Simulation summary

crystal	space group	method	VRH shear modulus G [GPa]	Young's modulus E in the Hill approximation [GPa]	Poisson's ratio (Hill)	polycrystalline longitudinal sound velocity [km/s]	transverse wave speed cT in a polycrystalline solid [km/s]	θD from elastic constants [K]
Be4MgSe4Te	Imm2	PET-OMat-S (machine-learned potential)	33.74	85.63	0.269	5.070	2.850	347.0